1. ordered Hg0.2Cd0.8S [R3m, #160], neutral V_{S}, S-rich: r²SCAN+rVV10 formation energy 1.60 eV